Simulation summary

With DFT (r2SCAN), we obtain for Be3Al2Si6O18 [P6/mcc] an elastic constant C11 of 313 GPa, an elastic constant C12 of 132 GPa, an elastic constant C13 of 124 GPa, an elastic constant C33 of 289 GPa and an elastic constant C44 of 65.7 GPa. Experimentally, Be3Al2Si6O18 (P6/mcc) has a C11 of 290 GPa (beryl), a C12 of 123.8 GPa (beryl, single crystal, 298 K), a C13 of 118.5 GPa (hexagonal, single crystal, 298 K), a C33 of 257 GPa (beryl) and a C44 of 65 GPa (beryl, single crystal, 298 K). With hybrid DFT (HSE06), we obtain for Ga2InAg3Se6 [I-4] a calculated direct gap Eg^dir of 1.26 eV and a calculated band-gap energy (incl. SOC) of 1.22 eV.